At the PBEsol level, α′-Ag3In (Pm-3m, no. 221) shows a formation energy from the elements of -0.05 eV atom⁻¹.
According to r2SCAN, Ta5VC6 (P-3m1, no. 164) has a formation energy from the elements of -0.70 eV atom⁻¹.
According to rVV10, ZrTiSe2S4 (Pm) has a formation energy from the elements of -1.11 eV atom⁻¹.
According to LDA, Pb3S2Cl2 (C2/m, no. 12) has a formation energy from the elements of -0.86 eV atom⁻¹.
According to MACE-MPA-0 (machine-learned potential), Ag2Sb2Se3S3 (Cm, no. 8) has a formation energy from the elements of -0.04 eV atom⁻¹.
According to HSE06, Pt2Zn4AlSi (P-6m2, no. 187) (remark: doubtful: it includes the strain energy of another functional's geometry) has a formation energy from the elements of -0.56 eV atom⁻¹.
According to PBEsol, AgInSnTeSe3 (P1) has a formation energy from the elements of -0.30 eV atom⁻¹.
According to PET-OMat-S (machine-learned potential), RbIrSe2 (P-3m1, no. 164) has a formation energy from the elements of -0.59 eV atom⁻¹.
According to optB88-vdW, LaIr (R-3m, no. 166) has a formation energy from the elements of -0.53 eV atom⁻¹.
According to r2SCAN, CsNaTa2O6 (Fm-3m, no. 225) has a formation energy from the elements of -2.74 eV atom⁻¹.
According to PBEsol, ScTi7 (P-6m2) has a formation energy from the elements of 0.03 eV atom⁻¹.
According to PBEsol, VZn2Al (P4/mmm, no. 123) has a formation energy from the elements of -0.17 eV atom⁻¹.
According to HSE06, LaNiRuSi2 (I-4m2, no. 119) has a formation energy from the elements of -0.90 eV atom⁻¹.
At the PBEsol level, Zn3Mg3Se5Te (P3m1, no. 156) shows a formation energy from the elements of -0.84 eV atom⁻¹.
At the SevenNet-l3i5 (machine-learned potential) level, BaCdPt2Al (I-4m2) shows a formation energy from the elements of -0.71 eV atom⁻¹.
According to SevenNet-0 (machine-learned potential), Zr3Nb3Ir2 (Pmm2, no. 25) has a formation energy from the elements of -0.39 eV atom⁻¹.
According to PET-MAD-S 1.6+D3(BJ) (machine-learned potential), C3BrN (P21/m, no. 11) has a formation energy from the elements of 0.68 eV atom⁻¹.
At the TM level, HfZrPd4 (F-43m, no. 216) shows a formation energy from the elements of -0.48 eV atom⁻¹.
At the HSE06 level, Ru2Ni (I4/mmm, no. 139) (remark: doubtful: it includes the strain energy of another functional's geometry) shows a formation energy from the elements of 0.24 eV atom⁻¹.
According to r2SCAN, Ga7P6Sb (R3m, no. 160) has a formation energy from the elements of -0.44 eV atom⁻¹.
According to r²SCAN+rVV10+SOC, Rh3Pt6Zn2Cd (C2/m, no. 12) has a formation energy from the elements of -0.27 eV atom⁻¹.
At the TM level, Zr2VZn (P4/mmm, no. 123) (remark: doubtful: it includes the strain energy of another functional's geometry) shows a formation energy from the elements of -0.05 eV atom⁻¹.
At the PET-MAD-S 1.6 (machine-learned potential) level, Sr4ZnIn (P4/mmm, no. 123) shows a formation energy from the elements of -0.25 eV atom⁻¹.
At the PBEsol level, NaLiS (P4/nmm, no. 129) shows a formation energy from the elements of -1.23 eV atom⁻¹.
At the PBEsol level, SrCa3Ag8 (Cm, no. 8) shows a formation energy from the elements of -0.27 eV atom⁻¹.
At the rSCAN level, Ti3TaC2As2 (P3m1, no. 156) (remark: doubtful: it includes the strain energy of another functional's geometry) shows a formation energy from the elements of -0.99 eV atom⁻¹.
At the r²SCAN+D3(BJ) level, NaInSe2 (R-3m, no. 166) (remark: doubtful: it includes the strain energy of another functional's geometry) shows a formation energy from the elements of -1.03 eV atom⁻¹.
According to PBEsol, SiSSe (I212121) has a formation energy from the elements of -0.53 eV atom⁻¹.
According to PET-OMAD-S (machine-learned potential), NbMoRuC (P-6m2, no. 187) has a formation energy from the elements of -0.20 eV atom⁻¹.
At the HSE06 level, YPd5Sn (P4/mmm, no. 123) shows a formation energy from the elements of -0.91 eV atom⁻¹.
At the PET-OMat-S (machine-learned potential) level, SSe2 (P41212) shows a formation energy from the elements of 0.27 eV atom⁻¹.
According to PBEsol, SnGeSeTe (P4mm, no. 99) has a formation energy from the elements of -0.25 eV atom⁻¹.